At the r2SCAN level, Zn2TiON2(10-10) (#186) (remark: on (10−10), C next to Ti, H to N) shows an E_FS(CH4 dissociation, adjacent fragments, r²SCAN) of -1.06 eV.

According to r2SCAN, Ti4CuC3 (#194) has a formation energy of -0.7 eV/atom.

According to optB88-vdW, Ta8Nb8InSe6S (#99) has a net magnetic moment μ of 0.0 μB per atom.

According to r2SCAN, hydrogen at an interstitial site in Nb5MoSb2 (#115) (remark: in a cell of 8 atoms) has a binding energy of a single interstitial H atom of -0.04 eV and a partial atomic volume of a single added H atom of 2.8 Å³.

At the HSE06 level, Ra2MgO2F2 (I4/mmm) shows a theoretical smallest direct band-gap energy E_g,dir of 4.43 eV and a bandgap calculated with spin–orbit coupling (SOC) of 4.19 eV.

According to r2SCAN, Cs15CuPd8I16Cl32(112) (#8) has a surface energy per unit area of 0.1 J/m2.

At the PBEsol level, Ge15P8Te4 (#223) shows a theoretical density of 5.58 g/cm³ and an energy above the convex hull of competing phases of 24 meV/atom.

At the r2SCAN level, SrY2Sc2Si2S (#123) shows a bulk modulus of 68 GPa.

According to HSE06, NaHoSnGeTe4 (P2/m) (remark: 4f levels left out) has a theoretical E_g of 1.1 eV.

At the r2SCAN level, BaAu4 (P63/mmc) shows a V/N of 30 Å³/atom.

According to r2SCAN+U, Gd7Cu16MnO32 (#3) (remark: the magnetic order is undecided) has a maximum on-site magnetic moment of 6.90 μ_B, a saturation magnetisation μ_0M_s of 0.09 T and a ferromagnetic stabilization energy relative to the lowest competing magnetic order of -7 meV per magnetic atom.

According to r2SCAN, U2Zr7C5N4 (#71) has a net magnetic moment μ of 0.0 μB per atom.

At the r2SCAN level, Rh2Pd6ZnIn7(110) (#123) shows a r2SCAN E_ads(H2, molecular) of -0.53 eV.

At the r2SCAN+rVV10 level, CsNd8Co8Si8 (Cmmm) shows a bulk modulus of 24 GPa.

According to G0W0 with spin-orbit coupling, InClF2 (#63) has a theoretical E_g of 5.3 eV.

At the r2SCAN level, CuGa2AsSe2 (#119) shows a net magnetic moment μ of 0.0 μB per atom.